antipolar orthorhombic (Pbca) HfO2 with Mg on 3.12% of the cation sites and compensating vacancies on 1.56% of the O sites, clamped to the polar phase's (001) plane at -1% biaxial strain, in its own lowest orientation, one quasi-random Hf31MgO63 cell
functional: r²SCAN+rVV10
remark: not checked against measurements
shortest axis of the pseudocubic unit cell: 4.965 Å
intermediate-length cell edge in the pseudocubic setting: 5.082 Å
long-axis lattice parameter of the pseudocubic cell: 5.171 Å

Gd-doped antipolar orthorhombic Pbca Hf0.5Zr0.5O2 with 6.25% Gd on the cation sites and 1.56% charge-compensating O vacancies on the O sites, clamped to the polar phase's (001) plane at 0% biaxial strain, in its own lowest orientation, one quasi-random Hf15Zr15Gd2O63 cell
functional: r²SCAN+rVV10
remark: not checked against measurements
shortest axis of the pseudocubic unit cell: 5.058 Å
intermediate-length cell edge in the pseudocubic setting: 5.084 Å
long-axis lattice parameter of the pseudocubic cell: 5.269 Å

calcium-doped ZrO2, monoclinic P21/c polymorph, 3.12% cation-site substitution, 1.56% of O sites vacant as compensation, clamped to the polar phase's (111) plane at +1% biaxial strain, in its own lowest orientation, one quasi-random Zr31CaO63 cell
functional: r²SCAN
remark: not checked against measurements
shortest axis of the pseudocubic unit cell: 4.974 Å
intermediate-length cell edge in the pseudocubic setting: 5.134 Å
long-axis lattice parameter of the pseudocubic cell: 5.335 Å

tetragonal (P42/nmc) Hf0.5Zr0.5O2 with Ce on 6.25% of the cation sites, clamped to the polar phase's (001) plane at -3% biaxial strain, in its own lowest orientation, one quasi-random Hf15Zr15Ce2O64 cell
functional: LDA
remark: not checked against measurements
shortest axis of the pseudocubic unit cell: 4.874 Å
intermediate-length cell edge in the pseudocubic setting: 5.058 Å
long-axis lattice parameter of the pseudocubic cell: 5.168 Å

Cd-doped orthorhombic Pbcn HfO2 with 9.38% of cation sites doped and charge-compensating O vacancies on 4.69% of O sites, stress-free, one quasi-random Hf29Cd3O61 cell
functional: GGA-PBEsol
remark: not checked against measurements
shortest axis of the pseudocubic unit cell: 4.935 Å
intermediate-length cell edge in the pseudocubic setting: 5.238 Å
long-axis lattice parameter of the pseudocubic cell: 5.704 Å

monoclinic (P21/c) ZrO2, clamped to the polar phase's (011) plane at -2% biaxial strain, in its own lowest orientation
functional: r²SCAN
remark: not checked against measurements
shortest axis of the pseudocubic unit cell: 5.164 Å
intermediate-length cell edge in the pseudocubic setting: 5.180 Å
long-axis lattice parameter of the pseudocubic cell: 5.419 Å

magnesium-doped ZrO2, monoclinic P21/c polymorph, 3.12% cation-site substitution, 1.56% of O sites vacant as compensation, clamped to the polar phase's (001) plane at +1% biaxial strain, in its own lowest orientation, one quasi-random Zr31MgO63 cell
functional: r²SCAN
remark: not checked against measurements
shortest axis of the pseudocubic unit cell: 5.121 Å
intermediate-length cell edge in the pseudocubic setting: 5.278 Å
long-axis lattice parameter of the pseudocubic cell: 5.330 Å

nonpolar orthorhombic Pbcn polymorph of HfO2 in which Sc occupies 12.5% of the metal positions and F occupies 6.25% of the anion positions, stress-free, one quasi-random Hf28Sc4O60F4 cell
functional: LDA
remark: not checked against measurements
shortest axis of the pseudocubic unit cell: 4.879 Å
intermediate-length cell edge in the pseudocubic setting: 5.154 Å
long-axis lattice parameter of the pseudocubic cell: 5.640 Å

HfO2 in the tetragonal P42/nmc structure with Sb replacing 18.8% of the cations, charge-balanced by vacancies on 4.69% of the O sites, stress-free, one quasi-random Hf26Sb6O61 cell
functional: LDA
remark: not checked against measurements; the tetragonal cell is distorted, and is tetragonal only on average
shortest axis of the pseudocubic unit cell: 5.066 Å
intermediate-length cell edge in the pseudocubic setting: 5.074 Å
long-axis lattice parameter of the pseudocubic cell: 5.145 Å

tetragonal (P42/nmc) HfO2 with Zr on 75% of the cation sites, with the dopants filling adjacent cation planes in turn, normal to the polar phase's a axis, stress-free, Zr24Hf8O64 cell
functional: HSE
shortest axis of the pseudocubic unit cell: 5.070 Å
intermediate-length cell edge in the pseudocubic setting: 5.070 Å
long-axis lattice parameter of the pseudocubic cell: 5.198 Å

scandium-doped HfO2, monoclinic P21/c polymorph, 6.25% cation-site substitution, 1.56% of O sites vacant as compensation, clamped to the polar phase's (111) plane at -2% biaxial strain, in its own lowest orientation, one quasi-random Hf30Sc2O63 cell
functional: r²SCAN
remark: not checked against measurements; the monoclinic phase is strongly distorted
shortest axis of the pseudocubic unit cell: 5.036 Å
intermediate-length cell edge in the pseudocubic setting: 5.148 Å
long-axis lattice parameter of the pseudocubic cell: 5.343 Å

ZrO2 in the tetragonal P42/nmc structure with In replacing 12.5% of the cations, charge-balanced by vacancies on 3.12% of the O sites, stress-free, one quasi-random Zr28In4O62 cell
functional: HSE
remark: not checked against measurements
shortest axis of the pseudocubic unit cell: 5.084 Å
intermediate-length cell edge in the pseudocubic setting: 5.094 Å
long-axis lattice parameter of the pseudocubic cell: 5.182 Å

antipolar Pbca-HfO2 with 18.8% of the host cations replaced by silicon, stress-free, one quasi-random Hf26Si6O64 cell
functional: r²SCAN
remark: not checked against measurements
shortest axis of the pseudocubic unit cell: 4.963 Å
intermediate-length cell edge in the pseudocubic setting: 5.060 Å
long-axis lattice parameter of the pseudocubic cell: 5.148 Å

HfO2 in the tetragonal P42/nmc structure with Gd replacing 12.5% of the cations, charge-balanced by vacancies on 3.12% of the O sites, stress-free, one quasi-random Hf28Gd4O62 cell
functional: GGA-PBEsol
remark: not checked against measurements; the tetragonal cell is distorted, and is tetragonal only on average
shortest axis of the pseudocubic unit cell: 5.109 Å
intermediate-length cell edge in the pseudocubic setting: 5.112 Å
long-axis lattice parameter of the pseudocubic cell: 5.131 Å

tetragonal (P42/nmc) Hf0.5Zr0.5O2 with Y on 12.5% of the cation sites, Ti on 6.25% of the cation sites and compensating vacancies on 3.12% of the O sites, stress-free, one quasi-random Hf13Zr13Y4Ti2O62 cell
functional: r²SCAN+rVV10
remark: not checked against measurements; the tetragonal cell is distorted, and is tetragonal only on average
shortest axis of the pseudocubic unit cell: 5.093 Å
intermediate-length cell edge in the pseudocubic setting: 5.111 Å
long-axis lattice parameter of the pseudocubic cell: 5.173 Å

antipolar Pbca-ZrO2 with 6.25% of the host cations replaced by titanium, clamped to the polar phase's (001) plane at +2% biaxial strain, in its own lowest orientation, one quasi-random Zr30Ti2O64 cell
functional: LDA
remark: not checked against measurements
shortest axis of the pseudocubic unit cell: 4.882 Å
intermediate-length cell edge in the pseudocubic setting: 5.095 Å
long-axis lattice parameter of the pseudocubic cell: 5.305 Å

monoclinic (P21/c) HfO2 with Al on 3.12% of the cation sites and Ta on 3.12% of the cation sites, stress-free, one quasi-random Hf30AlTaO64 cell
functional: GGA-PBEsol
remark: not checked against measurements
shortest axis of the pseudocubic unit cell: 5.083 Å
intermediate-length cell edge in the pseudocubic setting: 5.151 Å
long-axis lattice parameter of the pseudocubic cell: 5.269 Å

Si-doped m-ZrO2 (P21/c), 6.25 cat% Si, clamped to the polar phase's (001) plane at +2% biaxial strain, in its own lowest orientation, one quasi-random Zr30Si2O64 cell
functional: r²SCAN+rVV10
remark: not checked against measurements
shortest axis of the pseudocubic unit cell: 5.124 Å
intermediate-length cell edge in the pseudocubic setting: 5.150 Å
long-axis lattice parameter of the pseudocubic cell: 5.412 Å

monoclinic (P21/c) HfO2 with La on 6.25% and Si on 3.12% of cation sites and compensating vacancies on 1.56% of O sites, stress-free, one quasi-random Hf29La2SiO63 cell
functional: LDA
remark: not checked against measurements
shortest axis of the pseudocubic unit cell: 5.098 Å
intermediate-length cell edge in the pseudocubic setting: 5.173 Å
long-axis lattice parameter of the pseudocubic cell: 5.241 Å

non-polar orthorhombic (Pbcn) HfO2 with Gd on 6.25% of the cation sites, Sc on 6.25% of the cation sites and compensating vacancies on 3.12% of the O sites, stress-free, one quasi-random Hf28Gd2Sc2O62 cell
functional: r²SCAN+rVV10
remark: not checked against measurements
shortest axis of the pseudocubic unit cell: 4.993 Å
intermediate-length cell edge in the pseudocubic setting: 5.197 Å
long-axis lattice parameter of the pseudocubic cell: 5.611 Å

P42/nmc tetragonal Hf0.5Zr0.5O2 containing 18.8% germanium on the metal sites, stress-free, one quasi-random Hf13Zr13Ge6O64 cell
functional: HSE
remark: not checked against measurements; the tetragonal cell is distorted, and is tetragonal only on average
shortest axis of the pseudocubic unit cell: 4.993 Å
intermediate-length cell edge in the pseudocubic setting: 5.046 Å
long-axis lattice parameter of the pseudocubic cell: 5.285 Å

lanthanum-doped HfO2, monoclinic P21/c polymorph, 6.25% cation-site substitution, 1.56% of O sites vacant as compensation, stress-free, one quasi-random Hf30La2O63 cell
functional: LDA
remark: not checked against measurements
shortest axis of the pseudocubic unit cell: 5.071 Å
intermediate-length cell edge in the pseudocubic setting: 5.182 Å
long-axis lattice parameter of the pseudocubic cell: 5.224 Å

aluminum and niobium co-doped o-Hf0.5Zr0.5O2 (Pbcn), dopant contents 12.5% Al and 12.5% Nb of cation sites, stress-free, one quasi-random Hf12Zr12Al4Nb4O64 cell
functional: r²SCAN
remark: not checked against measurements
shortest axis of the pseudocubic unit cell: 4.869 Å
intermediate-length cell edge in the pseudocubic setting: 5.139 Å
long-axis lattice parameter of the pseudocubic cell: 5.666 Å

antipolar Pbca-HfO2 with 6.25% of the host cations replaced by titanium, clamped to the polar phase's (111) plane at +2% biaxial strain, in its own lowest orientation, one quasi-random Hf30Ti2O64 cell
functional: LDA
remark: not checked against measurements
shortest axis of the pseudocubic unit cell: 4.982 Å
intermediate-length cell edge in the pseudocubic setting: 5.024 Å
long-axis lattice parameter of the pseudocubic cell: 5.207 Å

tetragonal (P42/nmc) Hf0.5Zr0.5O2 with Ho on 6.25% of the cation sites and compensating vacancies on 1.56% of the O sites, stress-free, one quasi-random Hf15Zr15Ho2O63 cell
functional: r²SCAN
remark: not checked against measurements
shortest axis of the pseudocubic unit cell: 5.092 Å
intermediate-length cell edge in the pseudocubic setting: 5.100 Å
long-axis lattice parameter of the pseudocubic cell: 5.193 Å

P42/nmc tetragonal HfO2 containing 6.25% titanium on the metal sites, stress-free, one quasi-random Hf30Ti2O64 cell
functional: LDA
remark: not checked against measurements
shortest axis of the pseudocubic unit cell: 5.003 Å
intermediate-length cell edge in the pseudocubic setting: 5.003 Å
long-axis lattice parameter of the pseudocubic cell: 5.115 Å

Hf0.5Zr0.5O2 in the monoclinic P21/c phase, clamped to the polar phase's (011) plane at -3% biaxial strain, in its own lowest orientation, one quasi-random Hf16Zr16O64 cell
functional: LDA
remark: not checked against measurements
shortest axis of the pseudocubic unit cell: 5.042 Å
intermediate-length cell edge in the pseudocubic setting: 5.116 Å
long-axis lattice parameter of the pseudocubic cell: 5.336 Å

antipolar Pbca-Hf0.5Zr0.5O2 with 6.25% of the host cations replaced by silicon, clamped to the polar phase's (111) plane at +2% biaxial strain, in its own lowest orientation, one quasi-random Hf15Zr15Si2O64 cell
functional: LDA
remark: not checked against measurements
shortest axis of the pseudocubic unit cell: 5.015 Å
intermediate-length cell edge in the pseudocubic setting: 5.044 Å
long-axis lattice parameter of the pseudocubic cell: 5.207 Å

antipolar Pbca phase of ZrO2 with 6.25% of the cations replaced by Y, another 6.25% by Gd and 3.12% of the O atoms removed for charge compensation, stress-free, one quasi-random Zr28Y2Gd2O62 cell
functional: LDA
remark: not checked against measurements
shortest axis of the pseudocubic unit cell: 5.057 Å
intermediate-length cell edge in the pseudocubic setting: 5.096 Å
long-axis lattice parameter of the pseudocubic cell: 5.180 Å

magnesium-doped Hf0.5Zr0.5O2, monoclinic P21/c polymorph, 3.12% cation-site substitution, 1.56% of O sites vacant as compensation, clamped to the polar phase's (001) plane at +3% biaxial strain, in its own lowest orientation, one quasi-random Zr16Hf15MgO63 cell
functional: GGA-PBEsol
remark: not checked against measurements
shortest axis of the pseudocubic unit cell: 5.092 Å
intermediate-length cell edge in the pseudocubic setting: 5.184 Å
long-axis lattice parameter of the pseudocubic cell: 5.391 Å

antipolar orthorhombic (Pbca) Hf0.5Zr0.5O2 with Sc on 12.5% of the cation sites and Nb on 12.5% of the cation sites, stress-free, one quasi-random Hf12Zr12Sc4Nb4O64 cell
functional: r²SCAN+rVV10
remark: not checked against measurements
shortest axis of the pseudocubic unit cell: 4.982 Å
intermediate-length cell edge in the pseudocubic setting: 5.045 Å
long-axis lattice parameter of the pseudocubic cell: 5.214 Å

lanthanum-doped Hf0.5Zr0.5O2 in the polar Pca2_1 phase, La on 6.25% of cation sites with compensating V_O on 1.56% of O sites, clamped to the polar phase's (001) plane at -2% biaxial strain, in its own lowest orientation, one quasi-random Hf15Zr15La2O63 cell
functional: LDA
remark: not checked against measurements
shortest axis of the pseudocubic unit cell: 4.922 Å
intermediate-length cell edge in the pseudocubic setting: 5.121 Å
long-axis lattice parameter of the pseudocubic cell: 5.247 Å